Calculated properties

The reaction P-O + HCl → P-Cl + H-O of one molecule with one P-O bond in PSG with a 1:8 P:Si atomic ratio (modeled as Si32P4O74) (activated complex for one scissile bond (1.6 Å, chosen for a low TS), attacked P center bound to 4 O, leaving-group O to 2 P at 133° to the scissile bond) was studied in r2SCAN+rVV10 (remark: the glass is a bond-switching model; other bonds change too; the highest of 2 saddles; a higher saddle may lie on the way), where its Bader charge of the attacked P equals 3.55 e, its Bader charge of the leaving O equals -1.49 e, its Bader charge of the molecule's Cl equals -0.57 e and its Bader charge of the transferred H equals 0.70 e.